Relaxed structures from a DFT study of Cl substituting for Si at the coincidence interface of C54 TiSi2(001) with bcc Ta(110)

They can include metastable forms and reference structures, such as a clean host or a free molecule. Learned potentials proposed many of the starting structures, and made any amorphous part.

A periodic cell (ClSi71Ta60Ti36), relaxed in r2SCAN with the first 33 atoms held:
168
Lattice="7.1153 4.1324 0 -7.2 12.3972 0 -0.6965 -0.1469 22.2986" pbc="T T T"
Ta 2.035 4.507 18.835
Ta 0.564 1.54 19.219
Ta -2.115 6.433 19.221
Ta 0.659 7.025 19.24
Ta 3.507 7.469 19.218
Ta -0.79 9.544 19.167
Ta -2.353 11.867 19.162
Ta -3.794 14.383 19.241
Ta -1.022 14.981 19.207
Ta -0.773 4.052 19.287
Ta 4.842 4.965 19.277
Ta -3.633 8.828 19.296
Ta 0.491 12.584 19.294
Ta 2.095 10.055 19.424
Ta -5.242 11.346 19.424
Si 4.44 3.232 21.324
Si -0.367 5.791 21.334
Si -2.848 10.268 21.32
Si -0.292 11.151 21.319
Si 2.057 1.671 21.457
Si -0.278 2.968 21.527
Ti 2.036 4.512 21.451
Si 4.355 6.055 21.519
Si -3.042 7.256 21.472
Si 2.013 7.353 21.452
Si -0.079 14.169 21.454
Ti -0.282 0.277 21.595
Ti -2.762 4.611 21.595
Ti -0.439 8.493 21.567
Ti -2.695 12.928 21.564
Ti -5.122 8.642 21.68
Si 1.973 9.988 21.915
Si -5.097 11.433 21.916
Si 3.977 3.989 1.298
Si 1.488 5.316 1.292
Ti -0.86 6.702 1.326
Ti -0.874 15.012 1.308
Ti 1.574 2.568 1.394
Si -0.774 3.957 1.375
Si 6.239 5.356 1.365
Ti 3.888 6.741 1.384
Si 1.532 8.11 1.365
Si -0.929 9.445 1.361
Si -0.803 12.274 1.35
Si -3.27 13.602 1.38
Si -3.207 8.122 1.479
Si 3.907 9.453 1.508
Ti -3.16 10.839 1.53
Ti 1.425 10.88 1.51
Si -5.635 12.263 1.518
Si 1.466 13.598 1.466
Ti -0.828 2.584 3.536
Ti 3.928 2.609 3.512
Si 1.587 4 3.498
Si 6.342 3.982 3.495
Si -0.882 5.322 3.52
Si 3.869 5.309 3.478
Ti 1.533 6.704 3.479
Si -0.827 8.119 3.504
Si 1.485 9.432 3.543
Ti -0.86 10.868 3.517
Si -0.902 13.616 3.483
Si 1.526 1.224 3.586
Ti -3.216 6.713 3.588
Si 3.947 8.093 3.563
Si -3.248 9.447 3.634
Ti -5.597 10.853 3.596
Si -3.21 12.279 3.582
Si 1.557 12.263 3.581
Ti 5.094 4.659 5.615
Si 2.731 6.041 5.63
Si 0.328 7.406 5.595
Si 0.371 10.21 5.634
Ti 0.317 12.934 5.649
Si -2.051 14.265 5.615
Si 0.388 1.918 5.708
Si -2.067 3.247 5.685
Si 2.682 3.25 5.658
Ti 0.34 4.623 5.65
Si -1.981 6.028 5.734
Si -4.428 7.421 5.673
Ti 2.712 8.782 5.655
Si -4.371 10.199 5.721
Si -2.081 11.524 5.707
Si -6.862 11.569 5.653
Ti -4.447 12.915 5.701
Ti -2.005 8.77 5.752
Si 5.162 3.224 7.65
Si 0.274 6.089 7.646
Ti 0.353 8.856 7.727
Si 2.739 10.251 7.705
Si 0.336 14.333 7.702
Si 2.764 1.914 7.835
Ti 2.56 4.668 7.785
Si 5.091 6.014 7.785
Si 2.596 7.322 7.75
Ti -4.256 8.775 7.802
Si 0.344 11.553 7.806
Ti 0.371 0.505 7.868
Si 0.22 3.254 7.887
Ti -2.097 4.616 7.901
Si -1.904 10.216 7.891
Si -4.427 11.542 7.871
Ti -2.031 12.943 7.861
Si -2.019 7.286 8.005
Si 3.978 3.834 9.563
Si -5.618 9.523 9.648
Ti 1.433 2.319 9.94
Ti 3.834 6.557 9.908
Ti 0.738 7.098 9.864
Ti 1.631 10.799 9.92
Ti -0.885 14.96 9.86
Ti -3.102 11.041 9.967
Si 6.063 5.191 10.073
Si -5.627 12.03 10.127
Si -0.61 12.303 10.054
Si -3.255 13.746 10.117
Si -0.928 3.848 10.174
Si -1.763 6.148 10.218
Si -0.675 9.428 10.175
Si -3.502 8.498 10.347
Cl 2.611 8.589 10.407
Si 1.908 4.783 10.456
Ta 4.154 3.55 12.068
Ta -5.853 9.898 12.127
Ta -1.526 7.866 12.233
Ta -1.495 2.426 12.273
Ta -2.919 4.869 12.258
Ta -0.107 5.509 12.261
Ta -0.202 10.984 12.267
Ta -7.26 12.359 12.275
Ta -4.441 12.893 12.263
Ta -1.633 13.421 12.261
Ta 1.181 8.605 12.38
Ta 1.326 3.087 12.463
Ta 2.728 6.09 12.493
Ta -4.417 7.368 12.467
Ta -3.016 10.288 12.461
Ta 0.598 1.424 14.631
Ta -0.813 3.965 14.604
Ta 2.06 4.507 14.619
Ta 4.884 5.045 14.559
Ta -2.237 6.428 14.615
Ta 0.585 7.018 14.629
Ta 3.487 7.601 14.643
Ta -0.864 9.471 14.63
Ta -5.185 11.364 14.598
Ta -2.319 11.958 14.627
Ta 0.532 12.507 14.602
Ta -3.73 14.407 14.559
Ta -0.912 14.964 14.582
Ta -3.744 8.905 14.661
Ta 1.974 10.031 14.692
Ta -1.511 2.434 16.922
Ta 1.297 2.926 16.86
Ta 4.182 3.513 16.869
Ta -2.93 4.936 16.92
Ta -0.112 5.492 16.893
Ta 2.799 6.083 16.861
Ta -1.533 7.947 16.909
Ta 1.323 8.566 16.948
Ta -3.031 10.414 16.917
Ta -0.141 11.014 16.928
Ta -7.317 12.336 16.892
Ta -4.476 12.848 16.923
Ta -1.62 13.458 16.875
Ta -4.419 7.402 16.983
Ta -5.867 9.885 16.963

A periodic cell (ClSi71Ta60Ti36), relaxed in r2SCAN with the first 33 atoms held:
168
Lattice="7.1153 4.1324 0 -7.2 12.3972 0 -0.6965 -0.1469 22.2986" pbc="T T T"
Ta 2.035 4.507 18.835
Ta 0.564 1.54 19.219
Ta -2.115 6.433 19.221
Ta 0.659 7.025 19.24
Ta 3.507 7.469 19.218
Ta -0.79 9.544 19.167
Ta -2.353 11.867 19.162
Ta -3.794 14.383 19.241
Ta -1.022 14.981 19.207
Ta -0.773 4.052 19.287
Ta 4.842 4.965 19.277
Ta -3.633 8.828 19.296
Ta 0.491 12.584 19.294
Ta 2.095 10.055 19.424
Ta -5.242 11.346 19.424
Si 4.44 3.232 21.324
Si -0.367 5.791 21.334
Si -2.848 10.268 21.32
Si -0.292 11.151 21.319
Si 2.057 1.671 21.457
Si -0.278 2.968 21.527
Ti 2.036 4.512 21.451
Si 4.355 6.055 21.519
Si -3.042 7.256 21.472
Si 2.013 7.353 21.452
Si -0.079 14.169 21.454
Ti -0.282 0.277 21.595
Ti -2.762 4.611 21.595
Ti -0.439 8.493 21.567
Ti -2.695 12.928 21.564
Ti -5.122 8.642 21.68
Si 1.973 9.988 21.915
Si -5.097 11.433 21.916
Si 3.962 4.011 1.308
Si 1.472 5.336 1.294
Ti -0.874 6.712 1.333
Ti -0.885 15.025 1.309
Ti 1.562 2.591 1.391
Si -0.787 3.976 1.388
Si 6.226 5.382 1.357
Ti 3.876 6.757 1.395
Si 1.523 8.118 1.379
Si -0.943 9.447 1.362
Si -0.816 12.277 1.352
Si -3.282 13.621 1.37
Si -3.217 8.123 1.486
Si 3.89 9.463 1.525
Ti -3.171 10.844 1.525
Ti 1.413 10.88 1.515
Si -5.646 12.28 1.507
Si 1.451 13.597 1.457
Ti -0.892 2.609 3.546
Ti 3.872 2.626 3.513
Si 1.531 4.026 3.506
Si 6.264 4.011 3.482
Si -0.935 5.34 3.539
Si 3.8 5.338 3.504
Ti 1.48 6.719 3.502
Si -0.862 8.128 3.519
Ti -0.897 10.877 3.521
Si -0.944 13.633 3.477
Si 1.46 1.255 3.558
Ti -3.261 6.732 3.616
Si 3.891 8.118 3.603
Si 1.452 9.434 3.567
Si -3.288 9.464 3.625
Ti -5.647 10.868 3.566
Si -3.252 12.289 3.559
Si 1.52 12.269 3.589
Ti 5.043 4.712 5.634
Si 0.266 7.423 5.635
Si -6.9 11.659 5.573
Ti 0.255 12.948 5.635
Ti -4.502 12.966 5.636
Si -2.104 14.29 5.613
Si 0.335 1.974 5.697
Si 2.632 3.305 5.664
Ti 0.301 4.67 5.675
Si 2.688 6.107 5.676
Si -4.495 7.437 5.717
Si 4.991 7.431 5.732
Ti -2.076 8.781 5.746
Ti 2.654 8.818 5.736
Si -4.443 10.196 5.692
Si 0.317 10.205 5.652
Si -2.147 11.527 5.686
Si -2.022 6.047 5.775
Si 0.075 14.447 7.553
Si 5 3.256 7.669
Si 0.233 6.123 7.696
Si -4.568 11.621 7.699
Ti 0.269 0.541 7.825
Si 2.694 1.932 7.8
Ti 2.542 4.712 7.827
Si 5.031 6.057 7.823
Ti 0.271 8.873 7.779
Si 0.139 11.52 7.761
Ti -2.151 12.944 7.846
Si 0.182 3.293 7.901
Si 2.544 7.422 7.893
Ti -4.386 8.823 7.852
Si -2.057 10.243 7.871
Si 2.674 10.277 7.856
Ti -2.185 4.668 8.017
Si -2.107 7.344 7.998
Si 3.958 3.876 9.642
Cl -5.785 9.493 9.735
Ti -3.611 10.962 9.816
Ti 1.459 2.412 9.931
Ti 0.799 7.08 9.908
Ti 1.421 11.193 9.91
Ti -0.898 14.891 9.866
Ti 3.813 6.62 10.008
Si 2.886 9.04 9.966
Si 6.105 5.178 10.1
Si -1.175 11.953 10.129
Si -5.833 12.303 10.087
Si -3.224 13.696 10.138
Si -0.896 3.806 10.215
Si -1.817 6.171 10.305
Si -3.162 8.4 10.255
Si -0.536 9.398 10.289
Si 1.895 4.814 10.467
Ta 4.199 3.458 12.118
Ta 1.469 8.535 12.188
Ta -5.676 9.786 12.179
Ta -2.77 10.288 12.209
Ta -4.399 12.788 12.239
Ta -1.409 2.339 12.321
Ta -2.785 4.741 12.276
Ta -0.021 5.43 12.256
Ta -4.212 7.196 12.276
Ta -1.335 7.843 12.251
Ta 0.01 10.976 12.337
Ta -7.24 12.236 12.309
Ta -1.525 13.407 12.313
Ta 1.403 3 12.5
Ta 2.806 6.039 12.514
Ta 0.656 1.361 14.645
Ta -0.738 3.924 14.635
Ta 2.107 4.452 14.635
Ta 4.943 4.986 14.596
Ta -2.155 6.4 14.614
Ta 0.678 6.998 14.598
Ta -3.622 8.872 14.592
Ta -0.754 9.441 14.617
Ta 2.081 9.991 14.621
Ta -5.086 11.297 14.593
Ta -2.229 11.884 14.582
Ta 0.666 12.475 14.617
Ta -3.674 14.329 14.562
Ta -0.836 14.903 14.616
Ta 3.563 7.556 14.656
Ta -1.484 2.406 16.937
Ta 1.331 2.891 16.864
Ta 4.207 3.479 16.877
Ta -2.891 4.924 16.922
Ta -0.074 5.486 16.896
Ta 2.829 6.059 16.866
Ta -1.483 7.939 16.887
Ta 1.37 8.555 16.934
Ta -5.808 9.852 16.949
Ta -2.974 10.38 16.892
Ta -0.08 10.989 16.915
Ta -7.284 12.305 16.905
Ta -4.435 12.814 16.92
Ta -1.584 13.425 16.875
Ta -4.361 7.386 16.95

A slab (ClSi71Ta60Ti36), relaxed in r2SCAN with the first 33 atoms held:
168
Lattice="7.1153 4.1324 0 -7.2 12.3972 0 0 0 33.49" pbc="T T F"
Ta 2.035 4.507 12.971
Ta -0.79 9.544 13.303
Ta -2.353 11.867 13.297
Ta -1.022 14.981 13.343
Ta 0.564 1.54 13.354
Ta 3.406 1.986 13.377
Ta -0.773 4.052 13.422
Ta 4.842 4.965 13.412
Ta -2.115 6.433 13.356
Ta 0.659 7.025 13.376
Ta 3.507 7.469 13.354
Ta -3.633 8.828 13.431
Ta 0.491 12.584 13.43
Ta 2.095 10.055 13.56
Ta -5.242 11.346 13.56
Si 4.44 3.232 15.46
Si -0.367 5.791 15.47
Si -2.848 10.268 15.456
Si -0.292 11.151 15.455
Si 2.057 1.671 15.593
Ti 2.036 4.512 15.587
Si -3.042 7.256 15.608
Si 2.013 7.353 15.588
Si -0.079 14.169 15.589
Si -0.278 2.968 15.663
Ti 6.833 4.409 15.73
Si 4.355 6.055 15.655
Ti -0.439 8.493 15.702
Ti 4.353 8.743 15.731
Ti -2.695 12.928 15.699
Ti 1.993 12.774 15.815
Si 1.973 9.988 16.05
Si -5.097 11.433 16.051
Cl -1.822 6.268 4.685
Ta 1.342 2.962 6.499
Ta 4.174 3.515 6.519
Ta -0.016 5.44 6.477
Ta 2.774 6.042 6.496
Ta 5.619 6.558 6.531
Ta -1.536 8.046 6.487
Ta 1.328 8.511 6.539
Ta 4.129 9.005 6.463
Ta -3 10.431 6.54
Ta -0.168 10.977 6.539
Ta -4.444 12.879 6.54
Ta -1.578 13.455 6.54
Ta 1.26 14.006 6.534
Ta -0.173 16.441 6.522
Ta 2.648 11.566 6.552
Ta 0.611 1.455 8.723
Ta -0.805 3.961 8.694
Ta 2.044 4.502 8.684
Ta 4.885 5.049 8.717
Ta -2.234 6.442 8.689
Ta 0.613 6.999 8.708
Ta 3.458 7.546 8.733
Ta -3.742 14.399 8.729
Ta -3.696 8.909 8.761
Ta -0.829 9.486 8.772
Ta 2.024 10.034 8.759
Ta -5.162 11.366 8.772
Ta -2.306 11.934 8.76
Ta 0.556 12.496 8.768
Ta -0.9 14.964 8.759
Ta 1.279 2.924 10.998
Ta 4.164 3.524 11.018
Ta 7 4.081 11.05
Ta -0.099 5.49 11.006
Ta 2.788 6.091 10.992
Ta 5.593 6.586 11.045
Ta -1.532 7.938 11.034
Ta 4.187 9.072 11.039
Ta -1.604 13.46 11.043
Ta 1.335 8.555 11.06
Ta -3.015 10.403 11.058
Ta -0.123 10.993 11.066
Ta 2.709 11.526 11.105
Ta -4.469 12.848 11.072
Ta 1.27 14.009 11.114
Si 3.285 3.851 17.744
Si 0.79 5.176 17.735
Ti 0.879 2.429 17.827
Si -1.469 3.817 17.811
Si 5.541 5.212 17.806
Ti -1.556 6.554 17.76
Ti 3.194 6.597 17.834
Si 0.837 7.962 17.815
Si -1.628 9.294 17.804
Si -1.503 12.128 17.798
Si -3.968 13.461 17.817
Ti -1.571 14.868 17.753
Si -3.899 7.973 17.908
Si -6.333 12.116 17.945
Si 0.764 13.446 17.901
Si 3.205 9.304 17.951
Ti -3.857 10.691 17.955
Ti 0.728 10.729 17.954
Si 5.641 3.848 19.946
Si 0.89 3.863 19.939
Ti 0.844 6.554 19.942
Si -1.519 7.958 19.941
Si -1.618 13.472 19.935
Si 0.839 1.08 19.997
Ti 3.226 2.47 19.961
Si -1.59 5.181 19.961
Si 3.17 5.166 19.953
Ti 5.579 6.583 19.966
Si 3.243 7.957 20.025
Si -3.96 9.304 20.05
Si 0.795 9.277 20.005
Ti -1.56 10.713 19.972
Ti 3.189 10.708 20.024
Si -3.912 12.136 20.004
Si 0.848 12.113 20.033
Ti 0.806 14.842 20.023
Si -0.301 1.772 22.067
Si 1.999 3.166 22.12
Ti -0.347 4.517 22.09
Ti 4.419 4.533 22.102
Si 2.046 5.899 22.14
Si 4.359 7.243 22.146
Si -0.384 7.269 22.053
Ti -2.73 8.617 22.149
Si -5.081 10.035 22.137
Si -0.34 10.031 22.106
Si -2.793 11.388 22.113
Si 1.976 11.396 22.127
Ti -5.156 12.781 22.113
Ti -0.394 12.79 22.101
Si -2.752 14.169 22.09
Si -0.454 15.514 22.093
Si -2.675 5.916 22.164
Ti 2.027 8.643 22.152
Si -0.471 5.994 24.141
Si 2.034 1.787 24.224
Si -0.415 3.049 24.202
Si 4.368 3.119 24.211
Ti 6.784 4.504 24.212
Si -0.382 11.398 24.219
Si -0.342 14.16 24.239
Si 4.456 5.894 24.293
Si 1.97 7.222 24.298
Ti -0.292 8.679 24.253
Si -2.707 10.017 24.28
Si 2.126 10.112 24.268
Si -5.193 11.394 24.278
Ti -2.774 12.788 24.268
Ti 2.013 12.783 24.255
Ti 1.913 4.548 24.389
Si -2.738 7.243 24.394
Ti 4.345 8.629 24.358
Si -0.626 4.513 26.12
Ti 0.329 6.985 26.309
Si 2.325 8.742 26.277
Si -1.453 11.982 26.312
Si -4.152 13.506 26.337
Ti -1.635 14.729 26.331
Ti 0.802 2.354 26.378
Si 3.359 3.687 26.38
Ti 3.285 6.423 26.423
Si -1.673 9.351 26.377
Ti -3.914 10.777 26.389
Ti 0.802 10.762 26.366
Si -6.412 12.02 26.394
Si 0.777 13.519 26.397
Si 5.649 5.031 26.477
Si -4.238 8.197 26.669
Si 1.446 4.799 27.232

A slab (ClSi71Ta60Ti36), relaxed in r2SCAN with the first 33 atoms held:
168
Lattice="7.1153 4.1324 0 -7.2 12.3972 0 0 0 33.49" pbc="T T F"
Ta 2.035 4.507 12.971
Ta -0.79 9.544 13.303
Ta -2.353 11.867 13.297
Ta -1.022 14.981 13.343
Ta 0.564 1.54 13.354
Ta 3.406 1.986 13.377
Ta -0.773 4.052 13.422
Ta 4.842 4.965 13.412
Ta -2.115 6.433 13.356
Ta 0.659 7.025 13.376
Ta 3.507 7.469 13.354
Ta -3.633 8.828 13.431
Ta 0.491 12.584 13.43
Ta 2.095 10.055 13.56
Ta -5.242 11.346 13.56
Si 4.44 3.232 15.46
Si -0.367 5.791 15.47
Si -2.848 10.268 15.456
Si -0.292 11.151 15.455
Si 2.057 1.671 15.593
Ti 2.036 4.512 15.587
Si -3.042 7.256 15.608
Si 2.013 7.353 15.588
Si -0.079 14.169 15.589
Si -0.278 2.968 15.663
Ti 6.833 4.409 15.73
Si 4.355 6.055 15.655
Ti -0.439 8.493 15.702
Ti 4.353 8.743 15.731
Ti -2.695 12.928 15.699
Ti 1.993 12.774 15.815
Si 1.973 9.988 16.05
Si -5.097 11.433 16.051
Ta 1.314 2.972 6.507
Ta 4.163 3.527 6.511
Ta -0.099 5.486 6.513
Ta 2.75 6.041 6.508
Ta 5.59 6.573 6.518
Ta -1.557 7.955 6.532
Ta 1.312 8.522 6.531
Ta 4.16 9.089 6.517
Ta -2.995 10.424 6.543
Ta -0.142 10.983 6.543
Ta 2.704 11.54 6.54
Ta -4.448 12.887 6.529
Ta -1.579 13.453 6.53
Ta 1.275 14.002 6.538
Ta -0.18 16.454 6.515
Ta 0.605 1.456 8.72
Ta -0.818 3.963 8.709
Ta 2.033 4.506 8.686
Ta 4.882 5.051 8.707
Ta -2.239 6.445 8.746
Ta 0.606 7.007 8.72
Ta 3.459 7.557 8.721
Ta -0.834 9.474 8.749
Ta -2.303 11.934 8.747
Ta -3.742 14.402 8.717
Ta -0.898 14.964 8.743
Ta -3.698 8.911 8.771
Ta 2.022 10.036 8.766
Ta -5.159 11.373 8.764
Ta 0.561 12.497 8.77
Ta 1.278 2.923 10.995
Ta 4.162 3.523 11.012
Ta 6.998 4.079 11.043
Ta -0.098 5.489 11.017
Ta 2.787 6.09 10.993
Ta 5.591 6.574 11.048
Ta -1.533 7.944 11.042
Ta 4.183 9.068 11.049
Ta -1.605 13.463 11.036
Ta 1.333 8.558 11.07
Ta -3.012 10.414 11.061
Ta -0.126 10.994 11.063
Ta 2.705 11.528 11.11
Ta -4.469 12.851 11.068
Ta 1.272 14.013 11.108
Si 3.285 3.849 17.748
Si 0.791 5.174 17.74
Ti 0.878 2.431 17.835
Si -1.468 3.811 17.812
Si 5.54 5.208 17.812
Ti -1.558 6.553 17.76
Ti 3.195 6.591 17.826
Si 0.837 7.956 17.808
Si -1.628 9.291 17.801
Si -1.499 12.137 17.798
Si -3.971 13.466 17.818
Ti -1.568 14.869 17.759
Si -3.901 7.976 17.904
Si 3.207 9.302 17.945
Ti 0.727 10.734 17.947
Si 0.768 13.451 17.905
Ti -3.854 10.697 17.957
Si -6.328 12.122 17.952
Ti 0.844 6.559 19.948
Si -1.514 7.954 19.938
Si -1.616 13.473 19.949
Si 0.828 1.084 20.017
Ti 3.233 2.465 19.968
Si 5.647 3.846 19.96
Si 0.894 3.865 19.957
Si -1.576 5.171 19.951
Si 3.172 5.164 19.952
Ti 5.593 6.575 19.98
Si 3.25 7.944 20.001
Si -3.965 9.302 20.041
Si 0.78 9.28 19.979
Ti -1.567 10.717 19.963
Ti 3.183 10.706 20.015
Si -3.909 12.141 20.01
Si 0.846 12.113 20.035
Ti 0.807 14.847 20.032
Si -0.302 1.771 22.13
Si 2.002 3.145 22.111
Ti -0.346 4.523 22.12
Ti 4.406 4.512 22.106
Si -2.675 5.889 22.104
Si 2.064 5.931 22.141
Si -0.393 7.231 22.092
Si 4.371 7.247 22.125
Ti -2.724 8.622 22.129
Ti 2.004 8.627 22.089
Si -5.077 10.036 22.125
Si -0.351 10.026 22.073
Si -2.78 11.405 22.127
Si 1.964 11.357 22.141
Ti -5.145 12.783 22.122
Ti -0.381 12.794 22.114
Si -2.736 14.174 22.119
Si -0.448 15.522 22.124
Si 2.057 1.784 24.241
Si -0.25 5.941 24.242
Si -2.971 7.209 24.242
Ti -0.324 8.667 24.192
Si 2.048 9.966 24.233
Si -0.307 11.371 24.224
Ti 2.018 12.799 24.242
Si -0.37 3.148 24.255
Si 4.366 3.135 24.253
Ti 2.01 4.528 24.307
Ti 6.805 4.483 24.295
Si 4.401 5.891 24.261
Si 2.015 7.33 24.308
Ti 4.392 8.636 24.281
Si -2.67 10.006 24.256
Si -5.107 11.383 24.254
Ti -2.716 12.785 24.325
Si -0.312 14.156 24.261
Si -1.836 6.271 26.102
Si -1.508 3.595 26.34
Ti -1.593 14.788 26.335
Ti 0.771 2.363 26.378
Si 5.442 5.14 26.357
Ti 3.191 6.524 26.423
Ti 0.5 7.241 26.353
Si -1.559 9.39 26.371
Ti 0.95 10.594 26.351
Ti -3.833 10.692 26.363
Si -1.293 11.948 26.356
Si -6.146 11.965 26.371
Si -4.113 13.537 26.352
Si 0.796 13.451 26.409
Si 3.275 3.757 26.475
Si -4.001 8.03 26.511
Si 1.195 4.807 26.858
Cl 2.008 8.53 27.738

A slab (ClSi71Ta60Ti36), relaxed in r2SCAN with the first 33 atoms held:
168
Lattice="7.1153 4.1324 0 -7.2 12.3972 0 0 0 33.49" pbc="T T F"
Ta 2.035 4.507 12.971
Ta -0.79 9.544 13.303
Ta -2.353 11.867 13.297
Ta -1.022 14.981 13.343
Ta 0.564 1.54 13.354
Ta 3.406 1.986 13.377
Ta -0.773 4.052 13.422
Ta 4.842 4.965 13.412
Ta -2.115 6.433 13.356
Ta 0.659 7.025 13.376
Ta 3.507 7.469 13.354
Ta -3.633 8.828 13.431
Ta 0.491 12.584 13.43
Ta 2.095 10.055 13.56
Ta -5.242 11.346 13.56
Si 4.44 3.232 15.46
Si -0.367 5.791 15.47
Si -2.848 10.268 15.456
Si -0.292 11.151 15.455
Si 2.057 1.671 15.593
Ti 2.036 4.512 15.587
Si -3.042 7.256 15.608
Si 2.013 7.353 15.588
Si -0.079 14.169 15.589
Si -0.278 2.968 15.663
Ti 6.833 4.409 15.73
Si 4.355 6.055 15.655
Ti -0.439 8.493 15.702
Ti 4.353 8.743 15.731
Ti -2.695 12.928 15.699
Ti 1.993 12.774 15.815
Si 1.973 9.988 16.05
Si -5.097 11.433 16.051
Ta 1.314 2.972 6.508
Ta 4.163 3.527 6.512
Ta -0.099 5.486 6.513
Ta 2.75 6.041 6.508
Ta 5.59 6.573 6.518
Ta -1.557 7.955 6.533
Ta 1.311 8.522 6.531
Ta 4.16 9.088 6.517
Ta -2.995 10.424 6.543
Ta -0.142 10.984 6.543
Ta 2.704 11.54 6.54
Ta -4.447 12.887 6.529
Ta -1.579 13.453 6.53
Ta 1.275 14.002 6.538
Ta -0.18 16.454 6.515
Ta 0.606 1.456 8.72
Ta -0.817 3.963 8.709
Ta 2.033 4.507 8.686
Ta 4.882 5.051 8.708
Ta -2.239 6.445 8.747
Ta 0.606 7.007 8.72
Ta 3.459 7.557 8.721
Ta -0.834 9.474 8.749
Ta -2.303 11.934 8.747
Ta -3.742 14.402 8.717
Ta -0.898 14.964 8.743
Ta -3.698 8.911 8.771
Ta 2.022 10.036 8.767
Ta -5.159 11.373 8.764
Ta 0.561 12.497 8.77
Ta 1.278 2.923 10.995
Ta 4.162 3.522 11.012
Ta 6.998 4.079 11.043
Ta -0.098 5.489 11.017
Ta 2.788 6.09 10.993
Ta 5.591 6.574 11.049
Ta -1.533 7.944 11.043
Ta 4.183 9.068 11.049
Ta -1.605 13.462 11.037
Ta 1.333 8.558 11.071
Ta -3.012 10.414 11.061
Ta -0.126 10.993 11.063
Ta 2.705 11.528 11.111
Ta -4.468 12.851 11.068
Ta 1.272 14.013 11.108
Si 3.285 3.851 17.736
Si 0.791 5.182 17.742
Ti -1.571 14.867 17.745
Ti 0.881 2.434 17.829
Si -1.467 3.824 17.818
Si 5.545 5.216 17.803
Ti -1.556 6.554 17.762
Ti 3.198 6.601 17.833
Si 0.84 7.959 17.819
Si -1.627 9.284 17.812
Si -1.504 12.123 17.795
Si -3.969 13.458 17.815
Si -3.897 7.969 17.91
Si -6.334 12.121 17.945
Si 0.765 13.446 17.898
Si 3.203 9.307 17.956
Ti -3.857 10.689 17.954
Ti 0.726 10.722 17.956
Ti 3.227 2.471 19.948
Si 5.646 3.845 19.932
Si 0.887 3.865 19.949
Si 3.174 5.17 19.941
Si -1.615 13.468 19.924
Si 0.834 1.085 20
Si -1.591 5.178 19.96
Ti 0.835 6.558 19.963
Ti 5.583 6.583 19.973
Si -1.499 7.953 19.951
Si 3.238 7.961 20.03
Si -3.964 9.305 20.047
Si 0.792 9.276 20.019
Ti -1.557 10.708 19.97
Ti 3.193 10.708 20.037
Si -3.906 12.134 20.004
Si 0.843 12.114 20.026
Ti 0.817 14.841 20.018
Si -0.301 1.792 22.089
Si 2.004 3.151 22.108
Ti -0.343 4.523 22.109
Ti 4.419 4.514 22.079
Si 2.079 5.898 22.118
Si -0.383 7.242 22.137
Si 4.367 7.246 22.141
Ti -2.719 8.625 22.127
Si -0.338 10.03 22.126
Si -2.792 11.357 22.11
Si 1.956 11.422 22.128
Ti -5.153 12.777 22.11
Ti -0.401 12.78 22.092
Si -2.747 14.167 22.063
Si -0.447 15.514 22.068
Si -2.672 5.914 22.163
Ti 2.012 8.653 22.163
Si -5.087 10.027 22.154
Si 2.087 1.775 24.247
Si -0.318 3.117 24.238
Si 4.364 3.102 24.204
Ti 6.807 4.489 24.179
Si -0.264 5.888 24.245
Si -0.382 11.422 24.237
Ti -2.771 12.779 24.208
Si -0.366 14.163 24.201
Ti 2.026 4.535 24.337
Si 4.473 5.86 24.251
Si 1.985 7.204 24.279
Si -2.923 7.265 24.253
Ti 4.342 8.597 24.347
Ti -0.277 8.68 24.299
Si -2.718 9.947 24.324
Si 2.044 10.173 24.29
Si -5.175 11.401 24.267
Ti 2.002 12.8 24.3
Si -1.806 6.237 26.04
Si 2.349 8.756 26.196
Si -1.451 3.462 26.339
Si -1.518 12.05 26.287
Si -4.028 13.411 26.343
Si 0.67 13.532 26.304
Ti -1.622 14.746 26.325
Ti 0.828 2.314 26.397
Si 3.317 3.656 26.424
Si 5.627 5.005 26.37
Ti 3.291 6.393 26.41
Ti 0.502 7.042 26.411
Ti -3.956 10.728 26.376
Si -6.397 12.021 26.367
Si -1.675 9.461 26.484
Ti 0.715 10.712 26.511
Si 1.342 4.718 27.023
Cl 1.179 10.928 28.712
